compound & space group & functional & result \\
\hline
intermetallic Pd₈SnBi₂ & Immm & DFT (r2SCAN) & principal EFG component Vzz at the Sn site -3.67 ×10²¹ V/m²; (Vxx − Vyy)/Vzz at the Sn site 0.68; principal EFG component Vzz at the Bi site -19.3 ×10²¹ V/m²; (Vxx − Vyy)/Vzz at the Bi site 0.46; size of the Bi NMR quadrupolar coupling CQ 197 MHz; highest Bi NQR frequency 32.3 MHz \\
SmOs2B2 & Fddd & DFT (r2SCAN) & principal EFG component Vzz at the B site -1.38 ×10²¹ V/m²; (Vxx − Vyy)/Vzz at the B site 0.63; size of the B NMR quadrupolar coupling CQ 1.35 MHz; highest B NQR frequency 0.719 MHz \\
cesium sodium scandium antimonide (Cs₂NaScSb₂) & Ibam & r2SCAN+rVV10 & principal EFG component Vzz at the Cs site -1.82 ×10²¹ V/m²; (Vxx − Vyy)/Vzz at the Cs site 0.32; size of the Cs NMR quadrupolar coupling CQ 0.151 MHz; highest Cs NQR frequency 0.032 MHz; principal EFG component Vzz at the Na site -0.81 ×10²¹ V/m²; (Vxx − Vyy)/Vzz at the Na site 0.98 \\
cesium thallium manganese bromide (Cs₃TlMn₂Br₈) & P3̄m1 & r2SCAN+U+rVV10 & principal EFG component Vzz at the Tl site -6.24 ×10²¹ V/m²; (Vxx − Vyy)/Vzz at the Tl site 0.00; principal EFG component Vzz at the Mn site -3.38 ×10²¹ V/m²; (Vxx − Vyy)/Vzz at the Mn site 0.00; size of the Mn NMR quadrupolar coupling CQ 27.0 MHz; highest Mn NQR frequency 8.10 MHz \\
rubidium thallium rhodium bromide (RbTl₂RhBr₆) & P2₁/c & r2SCAN+rVV10 & principal EFG component Vzz at the Rh site 1.11 ×10²¹ V/m²; (Vxx − Vyy)/Vzz at the Rh site 0.11 \\
MgSiTeO₆ & P3̄1c & DFT (r2SCAN) & principal EFG component Vzz at the Mg site -0.22 ×10²¹ V/m²; (Vxx − Vyy)/Vzz at the Mg site 0.00; size of the Mg NMR quadrupolar coupling CQ 1.08 MHz; highest Mg NQR frequency 0.324 MHz; principal EFG component Vzz at the Si site 0.53 ×10²¹ V/m²; (Vxx − Vyy)/Vzz at the Si site 0.00 \\
Ag₂MnGeS₄ & Pna2₁ & DFT (r2SCAN) & principal EFG component Vzz at the Mn site 1.72 ×10²¹ V/m²; (Vxx − Vyy)/Vzz at the Mn site 0.95; size of the Mn NMR quadrupolar coupling CQ 13.7 MHz; highest Mn NQR frequency 3.65 MHz; principal EFG component Vzz at the Ge site 0.71 ×10²¹ V/m²; (Vxx − Vyy)/Vzz at the Ge site 0.44 \\
europium osmium boride (Eu₂Os₃B₅) & C2 & DFT (r2SCAN) & principal EFG component Vzz at the Eu site -14.4 ×10²¹ V/m²; (Vxx − Vyy)/Vzz at the Eu site 0.33; size of the Eu NMR quadrupolar coupling CQ 313 MHz; highest Eu NQR frequency 92.1 MHz \\
radium cadmium antimonide (RaCd₂Sb₂) & P3̄m1 & r2SCAN+rVV10 & principal EFG component Vzz at the Ra site -3.53 ×10²¹ V/m²; (Vxx − Vyy)/Vzz at the Ra site 0.00; principal EFG component Vzz at the Cd site 1.62 ×10²¹ V/m²; (Vxx − Vyy)/Vzz at the Cd site 0.00; principal EFG component Vzz at the Sb site -5.17 ×10²¹ V/m²; (Vxx − Vyy)/Vzz at the Sb site 0.00 \\
sodium cadmium phosphide (NaCd₄P₃) & R3̄m & DFT (r2SCAN) & principal EFG component Vzz at the Na site 0.00 ×10²¹ V/m² \\
barium magnesium tin oxide (Ba₄MgSn₃O₁₂) & Im3̄m & DFT (r2SCAN) & principal EFG component Vzz at the Ba site -0.87 ×10²¹ V/m²; (Vxx − Vyy)/Vzz at the Ba site 0.00; size of the Ba NMR quadrupolar coupling CQ 4.94 MHz; highest Ba NQR frequency 2.47 MHz; principal EFG component Vzz at the Mg site 0.00 ×10²¹ V/m²; principal EFG component Vzz at the Sn site -8.75 ×10²¹ V/m² \\
calcium yttrium selenide (CaY₃Se₄) & Cmmm & DFT (r2SCAN) & principal EFG component Vzz at the Ca site 0.05 ×10²¹ V/m²; (Vxx − Vyy)/Vzz at the Ca site 0.59; size of the Ca NMR quadrupolar coupling CQ 0.049 MHz; highest Ca NQR frequency 0.010 MHz \\